First-principles data

Ru (ruthenium) (P6₃/mmc), cleavage through a sheet of Cd on Ru sites in the (0001) plane, 1 Cd per 4 primitive in-plane unit cells (planar density 3.95 × 10¹⁴ cm⁻²), electrically neutral cell, fracture plane between layers initially 2.13 Å apart by r²SCAN (remark: not checked against measurements; r2SCAN probably overstates the clean faces' magnetism) → change in unrelaxed cleavage energy per Cd atom with respect to the pristine crystal -1.80 eV, σ_max of the rigid traction–separation curve 32.4 GPa, relative change in maximum cleavage stress compared with the pristine crystal -18.3 %